First-principles data

Within DD-PBE0 on HSE06 geometries, Se on O's site in InGaZnO4 (space group P2/m) (Ga and Zn ordered in rows, charge +3, spin 1/2, on the O site with 1 Ga and 3 In at a mean 2.15 Å, about C1 symmetry) (remark: this charge is never the stable one) is found to have a net spin on all the Ga atoms of 0.02 electrons, a net spin on all the In atoms of 0.04 electrons, a net spin on all the O atoms of 0.48 electrons, a net spin on all the Se atoms of 0.46 electrons and a net spin on all the Zn atoms of 0.00 electrons.

Within hybrid DFT (HSE06), a vacant Ga site adjacent to Ge at the Ga position (Va_Ga–Ge_Ga) in wurtzite GaN (space group P6_3mc) (charge 0, spin 1, about C1 symmetry) is found to have a net spin on all the Ga atoms of -0.03 electrons, a net spin on all the Ge atoms of 0.00 electrons and a net spin on all the N atoms of 2.03 electrons.